near-interface H interstitial in the o-HfO2(100)/a-SiO2 stack, site 3.5 Å deep in the orthorhombic HfO2 from interface 1, bound to 1 O (charge +1) or to 3 Hf (charge -1) by r²SCAN (remark: one site in one model; a metastable level in HSE06; the H stays a proton, with its electrons on the stack's own atoms; the same calculation in HSE06 missed its lab check) -> transition level above valence band of orthorhombic HfO2 (+1/0) 4.58 eV, transition level above valence band of orthorhombic HfO2 (0/-1) 1.68 eV